| formula | functional | remark | result |
|---|---|---|---|
| P-6m2 WN(0001) on Pm-3m PrMg(111), fit 3 | r²SCAN+rVV10 | - | work of separation 4.63 J/m²; shortest distance across 2.14 Å; contact potential 3.85 eV |
| P-3m1 BaMg2Sb2(0001) on R-3c Al2O3(0001) | r²SCAN+rVV10 | - | work of separation 2.16 J/m²; shortest distance across 2.24 Å; interface dipole 0.838 eV |
| SrFI on MoSi2N4 | r²SCAN+rVV10 with HSE06 band edges | - | electron barrier from the lower sheet into the upper 1.79 eV |
| Pd4Se(100)/InGaP2(100) [zincblende (110)] | r²SCAN+rVV10 with HSE06 band edges | this method failed a lab check: a barrier's change between two metals on one substrate | electron barrier 0.931 eV; hole barrier 0.850 eV |
| ZrGe(001)/Ba4Sb2O(001) | r²SCAN+rVV10 with HSE06 band edges | this method failed a lab check: a barrier's change between two metals on one substrate | electron barrier 0.372 eV; hole barrier 0.584 eV |
| P-4m2 HgCdTe2(112) [zincblende (110)] on P63/mmc BaAgSb(10-12) | r²SCAN+rVV10 with HSE06 band edges | - | valence offset (film less substrate) -0.800 eV; conduction offset (film less substrate) -0.722 eV |
| P4/mmm TiAl(101) on P21 HfZrO4(10-2) [ferroelectric hafnia (210)] | r²SCAN+rVV10 with HSE06 band edges | this method failed a lab check: a barrier's change between two metals on one substrate | electron barrier 1.24 eV; hole barrier 4.48 eV |
| OsSi(100)/AlAsO4(01-12) interface | r²SCAN+rVV10 | - | shortest distance across 1.66 Å |
| V on a Ge(111) substrate | r²SCAN with HSE06 band edges | - | electron barrier 0.678 eV; hole barrier -0.0249 eV |
| F-43m InAs(110) on Immm LiC(011) | r²SCAN+rVV10 | - | work of separation 0.417 J/m²; shortest distance across 2.36 Å; interface dipole 1.88 eV |
| Ta4AlC3(0001)/Cu3NbS4(110) interface | r²SCAN+rVV10 | - | shortest distance across 2.50 Å; interface dipole -0.746 eV |
| YP(100)/Bi2OS2(001) interface | r²SCAN+rVV10 | this method failed a lab check: work of separation | work of separation 1.14 J/m² |